Computed values

reaction Co(iPr-amd)2* → Co(iPr-amd)* + iPr-amd* on Si-terminated CoSi2(111) precovered with 2.0 N(CH3)2 per nm², 1.49 nm² cell, iPr-amd: N,N'-diisopropylacetamidinate; harmonic transition-state theory on optB88-vdW//rev-vdW-DF2 (remark: the same calculation in rev-vdW-DF2 missed its lab check on clean surfaces' barriers; a lower path may have been missed; only an estimate, as no saddle converged; may be too fast, as any rise to the separated fragments isn't counted); log10 of the forward rate constant in s⁻¹ (200 °C): 3.1; log10 of the forward rate constant in s⁻¹ (300 °C): 4.3; log10 of the forward rate constant in s⁻¹ (400 °C): 5.1; log10 of the reaction probability per collision from the gas (300 °C, if the layer doesn't block it): -0.4
elementary step Si2H6* → 2 SiH3* on a TaSi2(10-12) slab with Si termination and 7.9 CH3O/nm² precoverage, cell cross-section 1.53 nm^2; harmonic transition-state theory on r2SCAN+rVV10//rev-vdW-DF2 (remark: the same calculation in rev-vdW-DF2 missed its lab check on clean surfaces' barriers; the surface itself rearranges; the layer rearranges into a lower form than its reference; an adsorbed state may be short-lived; it may split as it lands; the layer has a lower arrangement that the search missed; counts from the reactant's rearranged layer; the top may be too high, as its layer is in a higher form than the reactant's; the search may have missed a lower arrangement of the layer; may include a further rebuilding of the surface); log10 of the forward rate constant in s⁻¹ (200 °C): -7.2; log10 of the forward rate constant in s⁻¹ (300 °C): -4.3; log10 of the forward rate constant in s⁻¹ (400 °C): -2.2
the reaction Hf(NH3)Br* → Hf(HBr)(NH2)* on Hf/N-terminated HfN(100); harmonic transition-state theory on r2SCAN+rVV10//rev-vdW-DF2 (remark: the same calculation in rev-vdW-DF2 missed its lab check on barriers; the path's real top is probably higher; only an estimate, as no saddle converged; a reactant or product has no intact minimum); log10 of the forward rate constant in s⁻¹ (200 °C): -5.1; log10 of the forward rate constant in s⁻¹ (300 °C): -2.0; log10 of the forward rate constant in s⁻¹ (400 °C): 0.2
CH2CH2NCH2* dissociation to C2H4* + CH2N* on Ni2Al3(10-11)-Al; harmonic transition-state theory on optB88-vdW//rev-vdW-DF2 (remark: the same calculation in rev-vdW-DF2 missed its lab check on barriers); log10 of the forward rate constant in s⁻¹ (200 °C): 4.9; log10 of the forward rate constant in s⁻¹ (300 °C): 6.5; log10 of the forward rate constant in s⁻¹ (400 °C): 7.6; log10 of the backward rate constant in s⁻¹ (300 °C, per site at unit coverages): -2.5
the reaction Hf(CH3)* → Hf* + CH3* on Si-terminated HfSi(210) (axes b < c < a); harmonic transition-state theory on RPBE//rev-vdW-DF2; log10 of the forward rate constant in s⁻¹ (200 °C): -2.1; log10 of the forward rate constant in s⁻¹ (300 °C): 0.5; log10 of the forward rate constant in s⁻¹ (400 °C): 2.4; log10 of the backward rate constant in s⁻¹ (300 °C, per site at unit coverages): 11.5
surface reaction CHC(a) → C2(a) + H(a) on the Si termination of NbSi2(10-12) in the presence of 11.7 preadsorbed Si atoms per nm², cell cross-section 1.53 nm^2; harmonic transition-state theory on rev-vdW-DF2 (remark: this method missed its lab check on clean surfaces' barriers; the surface itself rearranges; the layer has a lower arrangement that the search missed; the barrier may be too high, as the path starts above the reactants' lowest state; a lower path, on which other bonds change too, may exist); log10 of the forward rate constant in s⁻¹ (200 °C): -5.3; log10 of the forward rate constant in s⁻¹ (300 °C): -1.9; log10 of the forward rate constant in s⁻¹ (400 °C): 0.5
the reaction CH3CH(CH3)OH* → CH3C(CH3)OH* + H* on Ru(0001) precovered with 3.1 Me-amd per nm², 1.59 nm² cell, Me-amd: N,N'-dimethylacetamidinate; harmonic transition-state theory on r2SCAN+rVV10//rev-vdW-DF2 (remark: the same calculation in rev-vdW-DF2 missed its lab check on clean surfaces' barriers; the barrier may be too high, as the path starts above the reactants' lowest state; may be too fast, as any rise to the separated fragments isn't counted); log10 of the forward rate constant in s⁻¹ (200 °C): -2.2; log10 of the forward rate constant in s⁻¹ (300 °C): 0.0; log10 of the forward rate constant in s⁻¹ (400 °C): 1.6; log10 of the reaction probability per collision from the gas (300 °C, if the layer doesn't block it): -12.1
the reaction W(CH3)2(CH)* → W(CH3)(CH)* + CH3* on W(110); harmonic transition-state theory on rev-vdW-DF2 (remark: this method missed its lab check on barriers; an earlier saddle may be higher); log10 of the forward rate constant in s⁻¹ (200 °C): 6.9; log10 of the forward rate constant in s⁻¹ (300 °C): 8.0; log10 of the forward rate constant in s⁻¹ (400 °C): 8.7; log10 of the backward rate constant in s⁻¹ (300 °C, per site at unit coverages): 5.8
Ir(hfac)(CO)2* → Ir(hfac)(CO)* + CO* on Ir(111) + 7.4 Si/nm², 1.61 nm² cell, hfac: hexafluoroacetylacetonate; harmonic transition-state theory on optB88-vdW//rev-vdW-DF2 (remark: the same calculation in rev-vdW-DF2 missed its lab check on clean surfaces' barriers; the surface itself rearranges; the barrier may be too high, as the path starts above the reactants' lowest state; may be too fast, as any rise to the separated fragments isn't counted); log10 of the forward rate constant in s⁻¹ (200 °C): -4.9; log10 of the forward rate constant in s⁻¹ (300 °C): -1.5; log10 of the forward rate constant in s⁻¹ (400 °C): 0.8
the reaction SiH3SiH2SiH2* → SiH3SiH2* + SiH2* on Ni/Si-terminated NiSi(010) (axes b < a < c); harmonic transition-state theory on r2SCAN+rVV10//rev-vdW-DF2 (remark: the same calculation in rev-vdW-DF2 missed its lab check on barriers; an adsorbate has partly split; the barrier may be far too high, as the path may not begin at the reactant's lowest pose); log10 of the forward rate constant in s⁻¹ (200 °C): 6.3; log10 of the forward rate constant in s⁻¹ (300 °C): 7.5; log10 of the forward rate constant in s⁻¹ (400 °C): 8.3
Ta(CH3)3(NH)Cl2* → Ta(CH3)2(NH)Cl2* + CH3* on the N-terminated ε-TaN(10-11) surface; harmonic transition-state theory on rev-vdW-DF2 (remark: this method missed its lab check on barriers); log10 of the forward rate constant in s⁻¹ (200 °C): 11.4; log10 of the forward rate constant in s⁻¹ (300 °C): 11.5; log10 of the forward rate constant in s⁻¹ (400 °C): 11.7; log10 of the backward rate constant in s⁻¹ (300 °C, per site at unit coverages): -5.0
the reaction CH3CH(CH3)NH* → CH3CH(CH3)N* + H* on Al-terminated NiAl(100); harmonic transition-state theory on optB88-vdW//rev-vdW-DF2 (remark: the same calculation in rev-vdW-DF2 missed its lab check on barriers); log10 of the forward rate constant in s⁻¹ (200 °C): 2.9; log10 of the forward rate constant in s⁻¹ (300 °C): 4.8; log10 of the forward rate constant in s⁻¹ (400 °C): 6.1; log10 of the backward rate constant in s⁻¹ (300 °C, per site at unit coverages): 4.4
SiHCl3* → SiHCl2* + Cl* on δ-Ni2Si(100) (axes b < a < c), Ni termination, 22.9 Ni per nm² precoverage, cell cross-section 1.05 nm^2; harmonic transition-state theory on r2SCAN+rVV10//rev-vdW-DF2 (remark: the same calculation in rev-vdW-DF2 missed its lab check on clean surfaces' barriers; may include the slab's own magnetism; an adsorbed state may be short-lived; it may split as it lands; the saddle is mainly another motion than the bond's breaking); log10 of the forward rate constant in s⁻¹ (200 °C): 8.9; log10 of the forward rate constant in s⁻¹ (300 °C): 9.5; log10 of the forward rate constant in s⁻¹ (400 °C): 9.9
reaction Al(Cp)* → Al* + (Cp)* on Al-terminated D023-ZrAl3(110); harmonic transition-state theory on r2SCAN+rVV10//rev-vdW-DF2 (remark: the same calculation in rev-vdW-DF2 missed its lab check on barriers); log10 of the forward rate constant in s⁻¹ (200 °C): 5.1; log10 of the forward rate constant in s⁻¹ (300 °C): 6.4; log10 of the forward rate constant in s⁻¹ (400 °C): 7.3; log10 of the backward rate constant in s⁻¹ (300 °C, per site at unit coverages): 6.4; log10 of the reaction probability per collision from the gas (300 °C): 0.0
decomposition of SiH2Cl2* to SiHCl2* + H* over silicon-terminated Mo3Si(110) with preadsorbed chlorine (8.9 atoms/nm²), cell cross-section 1.35 nm^2; harmonic transition-state theory on r2SCAN+rVV10//rev-vdW-DF2 (remark: the same calculation in rev-vdW-DF2 missed its lab check on clean surfaces' barriers; it may split as it lands; the barrier may be too low, as DFT didn't follow the whole path); log10 of the forward rate constant in s⁻¹ (200 °C): -10.6; log10 of the forward rate constant in s⁻¹ (300 °C): -6.9; log10 of the forward rate constant in s⁻¹ (400 °C): -4.3
decomposition of Mo(PF3)6* to Mo(PF3)5* + PF3* on t-MoSi2(112) with Si termination and a precoverage of 1.2 N(CH3)2/nm², cell cross-section 1.65 nm^2; harmonic transition-state theory on optB88-vdW//rev-vdW-DF2 (remark: the same calculation in rev-vdW-DF2 missed its lab check on clean surfaces' barriers; may be too fast, as any rise to the separated fragments isn't counted); log10 of the forward rate constant in s⁻¹ (200 °C): 0.7; log10 of the forward rate constant in s⁻¹ (300 °C): 2.9; log10 of the forward rate constant in s⁻¹ (400 °C): 4.4; log10 of the reaction probability per collision from the gas (300 °C, if the layer doesn't block it): -7.7
reaction Al(C2H5)3* → Al(C2H5)2* + C2H5* on Al-terminated Al3Ti(110) precovered with 2.9 N(CH3)2 per nm², cell cross-section 1.4 nm^2; harmonic transition-state theory on optB88-vdW//rev-vdW-DF2 (remark: the same calculation in rev-vdW-DF2 missed its lab check on clean surfaces' barriers; it may split as it lands; may be too fast, as any rise to the separated fragments isn't counted); log10 of the forward rate constant in s⁻¹ (200 °C): 5.9; log10 of the forward rate constant in s⁻¹ (300 °C): 6.8; log10 of the forward rate constant in s⁻¹ (400 °C): 7.4
the reaction AlH3(N(CH3)3)* → AlH3* + N(CH3)3* on Al/Ir-terminated IrAl(110) precovered with 6.8 Cl per nm², 1.02 nm² cell; harmonic transition-state theory on rev-vdW-DF2 (remark: this method missed its lab check on clean surfaces' barriers; it may split as it lands; may be too fast, as any rise to the separated fragments isn't counted); log10 of the forward rate constant in s⁻¹ (200 °C): 5.6; log10 of the forward rate constant in s⁻¹ (300 °C): 7.1; log10 of the forward rate constant in s⁻¹ (400 °C): 8.2
the reaction CHNH2* → NH2* + CH* on Si-terminated Mo5Si3(110); harmonic transition-state theory on RPBE//rev-vdW-DF2; log10 of the forward rate constant in s⁻¹ (200 °C): 5.5; log10 of the forward rate constant in s⁻¹ (300 °C): 7.0; log10 of the forward rate constant in s⁻¹ (400 °C): 8.0; log10 of the backward rate constant in s⁻¹ (300 °C, per site at unit coverages): -2.7
Co(CO)4* dissociation to Co(CO)3* + CO* on Co-precovered CoAl(110) (Al/Co termination, 17.6 Co adatoms nm⁻²), cell cross-section 0.91 nm^2; harmonic transition-state theory on optB88-vdW//rev-vdW-DF2 (remark: the same calculation in rev-vdW-DF2 missed its lab check on clean surfaces' barriers; an adsorbed state may be short-lived; it may split as it lands; may be too fast, as any rise to the separated fragments isn't counted); log10 of the forward rate constant in s⁻¹ (200 °C): 9.5; log10 of the forward rate constant in s⁻¹ (300 °C): 10.1; log10 of the forward rate constant in s⁻¹ (400 °C): 10.5
the reaction H2O* + Cl* → HCl* + OH* on Rh(211) precovered with 5.6 Cl per nm², 1.07 nm² cell; harmonic transition-state theory on r2SCAN+rVV10//rev-vdW-DF2 (remark: the same calculation in rev-vdW-DF2 missed its lab check on clean surfaces' barriers; the slab's lower magnetic state isn't used); log10 of the forward rate constant in s⁻¹ (200 °C, per site at unit coverages): -3.4; log10 of the forward rate constant in s⁻¹ (300 °C, per site at unit coverages): -0.6; log10 of the forward rate constant in s⁻¹ (400 °C, per site at unit coverages): 1.3; log10 of the backward rate constant in s⁻¹ (300 °C, per site at unit coverages): 8.4
Mo(acac)2(ads) + O(ads) → Mo(acac)(ads) + CH3C(O)2CHC(CH3)O(ads) on Mo(111), acac: acetylacetonate; harmonic transition-state theory on RPBE//rev-vdW-DF2; log10 of the forward rate constant in s⁻¹ (200 °C, per site at unit coverages): -4.0; log10 of the forward rate constant in s⁻¹ (300 °C, per site at unit coverages): -1.0; log10 of the forward rate constant in s⁻¹ (400 °C, per site at unit coverages): 1.1; log10 of the backward rate constant in s⁻¹ (300 °C, per site at unit coverages): 3.7
surface reaction NH3* + Cl* → NH2* + HCl* on ScSi(010) (setting c < a < b) with a mixed Sc/Si surface termination; harmonic transition-state theory on RPBE//rev-vdW-DF2 (remark: freeing the products takes more than this barrier; the path's real top is probably higher; only an estimate, as no saddle converged; a reactant or product has no intact minimum); log10 of the forward rate constant in s⁻¹ (200 °C, per site at unit coverages): -5.6; log10 of the forward rate constant in s⁻¹ (300 °C, per site at unit coverages): -2.5; log10 of the forward rate constant in s⁻¹ (400 °C, per site at unit coverages): -0.2
the reaction Cu(P(CH3)3)(Cp)* → Cu(Cp)* + P(CH3)3* on Al/Cu-terminated θ-CuAl2(101); harmonic transition-state theory on rev-vdW-DF2 (remark: this method missed its lab check on barriers; a bond is so stretched that an adsorbate may be little more than its pieces); log10 of the forward rate constant in s⁻¹ (200 °C): 7.0; log10 of the forward rate constant in s⁻¹ (300 °C): 8.0; log10 of the forward rate constant in s⁻¹ (400 °C): 8.7
decomposition of TaF5* to TaF4* + F* over aluminum-terminated Al3Ta(110) with preadsorbed iodine (2.9 atoms/nm²), cell cross-section 1.4 nm^2; harmonic transition-state theory on RPBE//rev-vdW-DF2 (remark: an adsorbed state may be short-lived); log10 of the forward rate constant in s⁻¹ (200 °C): 12.3; log10 of the forward rate constant in s⁻¹ (300 °C): 12.4; log10 of the forward rate constant in s⁻¹ (400 °C): 12.4
PF2O* → PFO* + F* on Co(0001); harmonic transition-state theory on rev-vdW-DF2 (remark: this method missed its lab check on barriers); log10 of the forward rate constant in s⁻¹ (200 °C): 3.2; log10 of the forward rate constant in s⁻¹ (300 °C): 5.0; log10 of the forward rate constant in s⁻¹ (400 °C): 6.3; log10 of the backward rate constant in s⁻¹ (300 °C, per site at unit coverages): 7.2
splitting of surface-bound Si2H6 into surface-bound SiH3SiH2 and one hydrogen adatom on the Si termination of C54-TiSi2(111) precovered with C6H6 at an areal density of 1.7 nm⁻², cell cross-section 1.82 nm^2; harmonic transition-state theory on optB88-vdW//rev-vdW-DF2 (remark: the same calculation in rev-vdW-DF2 missed its lab check on clean surfaces' barriers; an adsorbed state may be short-lived; it may split as it lands); log10 of the forward rate constant in s⁻¹ (200 °C): 11.6; log10 of the forward rate constant in s⁻¹ (300 °C): 11.8; log10 of the forward rate constant in s⁻¹ (400 °C): 11.9
the reaction Pt(CH3)(cod)* → Pt(CH3)* + cod* on Pt(111), cod: 1,5-cyclooctadiene; harmonic transition-state theory on RPBE//rev-vdW-DF2; log10 of the forward rate constant in s⁻¹ (200 °C): 4.5; log10 of the forward rate constant in s⁻¹ (300 °C): 6.1; log10 of the forward rate constant in s⁻¹ (400 °C): 7.2; log10 of the backward rate constant in s⁻¹ (300 °C, per site at unit coverages): 6.8
bond scission step SiH2I2* → SiHI2* + H* on the Co/Si-terminated (100) facet of CoSi at an initial coverage of 5.1 I* per nm², cell cross-section 1.17 nm^2; harmonic transition-state theory on optB88-vdW//rev-vdW-DF2 (remark: the same calculation in rev-vdW-DF2 missed its lab check on clean surfaces' barriers; it may split as it lands; the layer rearranges into a higher form than its reference, and a lower one may exist; the search may have missed a lower arrangement of the layer); log10 of the forward rate constant in s⁻¹ (200 °C): 7.2; log10 of the forward rate constant in s⁻¹ (300 °C): 8.1; log10 of the forward rate constant in s⁻¹ (400 °C): 8.8